DFT results

Ti$_{2}$V$_{4}$O$_{9}$ (P$\bar{3}$c1, trigonal), element: V
functional: r²SCAN+U+V (U and V by linear response)
r2SCAN+U+V max. site moment: 2.16 μB

Cd$_{2}$MnO$_{4}$ (Pbam, orthorhombic), element: Mn
functional: r²SCAN+U+V (U and V by linear response)
r2SCAN+U+V max. site moment: 3.00 μB